Formula	Space group	System	Theory	Remark	Defect formation energy [eV]
ordered La$_{3}$Sn$_{0.5}$Ge$_{0.5}$	P4/mmm, no. 123	neutral missing germanium atom (VGe), 32-atom cell, from the pure elements	DFT (PBEsol)	-	3.25
Ta$_{2}$Sn$_{2}$S$_{7}$Se	P3m1, no. 156	neutral sulfur-on-tin antisite (SSn) (site 2 of 2), 48-atom cell, from the pure elements	HSE06+D3(BJ)	doubtful: it includes the strain energy of another functional's geometry	3.41
MgTe	P4$_{2}$/mnm, no. 136	neutral missing tellurium atom (VTe), 32-atom cell, Mg-rich	PET-OMat-S (machine-learned potential)	-	1.84
VPd$_{4}$Ni$_{3}$Ge$_{4}$	Amm2, no. 38	neutral missing palladium atom (Va$_{Pd}$) (next to 5 Ge, 3 Ni, 4 Pd and 1 V), 36-atom cell, from the pure elements	MACE-MPA-0 (machine-learned potential)	-	1.30
Au$_{5}$In$_{6}$Sb$_{4}$	P1, no. 1	neutral missing gold atom (VAu) (site 4 of 5), 30-atom cell, from the pure elements	PET-OMat-S (machine-learned potential)	-	0.80
HfTaPd$_{6}$	P6$_{3}$/mmc, no. 194	neutral missing tantalum atom (VTa), 48-atom cell, from the pure elements	r²SCAN+D3(BJ)-ATM	-	1.28
Sc$_{4}$BiSe$_{3}$	Pmmm, no. 47	neutral missing selenium atom (VSe) (site 1 of 2), 32-atom cell, from the pure elements	DFT (LDA)	doubtful: it includes the strain energy of another functional's geometry	4.44
Ti$_{5}$Ge$_{3}$	Fmmm, no. 69	neutral missing titanium atom (VTi) (14-fold site), 32-atom cell, Ti-rich	r²SCAN+D3(BJ)-ATM	-	2.49
TaNb$_{2}$Mo$_{5}$	I4/mmm, no. 139	neutral molybdenum-on-niobium antisite (MoNb), 32-atom cell, from the pure elements	hybrid DFT (HSE06)	doubtful: it includes the strain energy of another functional's geometry	0.21
ordered ScP$_{0.5}$As$_{0.5}$	P4/mmm, no. 123	neutral arsenic-on-phosphorus antisite (AsP), 32-atom cell, from the pure elements	DFT (r2SCAN)	-	0.15
RhPd$_{3}$	Pm$\bar{3}$m, no. 221	neutral hydrogen interstitial defect (H$_{i}$), 32-atom cell, Pd-rich	SCAN+rVV10	doubtful: it includes the strain energy of another functional's geometry	-0.05
Be$_{4}$B	P4/nmm, no. 129	neutral boron-on-beryllium antisite (BBe) (11-fold site), 40-atom cell, B-rich	LAK	doubtful: it includes the strain energy of another functional's geometry	1.27